Computed values

formula & symmetry & system & theory & remark & energy of cleavage [J m⁻²] \\
\hline
HfZr$_2$TiSe$_8$ & No. 10 & two-dimensional structure, 2-layer & rev-vdW-DF2 & - & 0.34 \\
MoSeTe & No. 160 & two-dimensional structure, 2-layer & SevenNet-0+D3(BJ) (machine-learned potential) & - & 0.58 \\
GaTeCl & No. 58 & two-dimensional structure, 2-layer & r2SCAN+D3(BJ) & - & 0.25 \\
vanadium(IV) selenide (VSe$_2$) & No. 164 & two-dimensional structure, 1-layer slab & PBE+D3(BJ) & not the ground state & 0.60 \\
3R-NbS2 & R3m & sheet, 1 layer & rev-vdW-DF2 & - & 0.40 \\
2H-WSSe & - & two-dimensional structure, 2-layer & PET-MAD-S 1.6+D3(BJ) (machine-learned potential) & - & 0.51 \\
TiSSe & P3m1 & sheet, 1 layer & PBE+D3(BJ) & - & 0.53 \\
rhombohedral tungsten disulphide & - & two-dimensional structure, 2-layer & PBE+D3(BJ) & - & 0.57 \\
WMo$_3$S$_8$ & No. 8 & two-dimensional structure, 1-layer slab & PBE+D3(BJ) & - & 0.53 \\
Hg$_2$GeO$_4$ & No. 70 & two-dimensional structure, 1-layer slab & PBE+D3(BJ) & doubtful & 0.78 \\
TiSeTe & No. 160 & two-dimensional structure, 2-layer & PBE+D3(BJ) & - & 0.51 \\
Cu$_2$TeS$_2$Se$_2$ & No. 42 & two-dimensional structure, 1-layer slab & PBE+D3(BJ) & - & 0.34 \\
niobia (Nb$_2$O$_5$) & No. 11 & two-dimensional structure, 1-layer slab & optB88-vdW & - & 0.64 \\
Mo$_2$S$_3$Se & No. 12 & two-dimensional structure, 3-layer & DFT-LDA & - & 0.32 \\
rhombohedral Bi2Se3 & R-3m & sheet, 2 layers & rev-vdW-DF2 & - & 0.32 \\
SnGeSe$_2$ & No. 26 & two-dimensional structure, 2-layer & rVV10 & doubtful & 0.56 \\
SnPtS4 & C2/m & sheet, 2 layers & PBE+D3(BJ) & - & 0.45 \\
WSeTe & No. 160 & two-dimensional structure, 1-layer slab & r2SCAN+D3(BJ) & - & 0.47 \\
HfSnSe$_2$Te$_2$ & No. 6 & two-dimensional structure, 2-layer & PBE+D3(BJ) & - & 0.39 \\
cadmium(II) chloride (CdCl$_2$) & No. 166 & two-dimensional structure, 2-layer & PBE+D3(BJ) & - & 0.20 \\
Ni2STe & R3m & sheet, 2 layers & PBE+D3(BJ) & - & 0.85 \\
TiSnS$_2$Se$_2$ & No. 10 & two-dimensional structure, 1-layer slab & LDA (VWN) & doubtful: it includes the strain energy of another functional's geometry & 0.24 \\
graphite (carbon) & No. 194 & two-dimensional structure, 1-layer slab & rev-vdW-DF2 & doubtful & 0.36 \\
gamma-indium(II) selenide & No. 160 & two-dimensional structure, 2-layer & DFT-LDA & - & 0.17 \\
rhombohedral CrCl3 & R-3 & sheet, 2 layers & vdW-DF-cx & - & 0.33 \\
4H-SnS2 & P63mc & sheet, 1 layer & PBE+D3(BJ) & - & 0.31 \\
MnFeP$_2$S$_6$ & No. 5 & two-dimensional structure, 1-layer slab & rev-vdW-DF2 & - & 0.32 \\
TiPBr & P3m1 & sheet, 5 layers & r2SCAN+D3(BJ)-ATM & - & 0.37 \\
Sn2S3Se & C2/m & sheet, 2 layers & PET-OMAD-S+D3(BJ) (machine-learned potential) & - & 0.52 \\
Sn$_4$S$_7$Se & No. 8 & two-dimensional structure, 2-layer & PBE+D3 & - & 0.33 \\
B$_2$CSe & No. 160 & two-dimensional structure, 1-layer slab & rev-vdW-DF2 & - & 0.43 \\
hexagonal gallium(II) telluride & - & two-dimensional structure, 2-layer & r2SCAN+D3(BJ) & - & 0.25 \\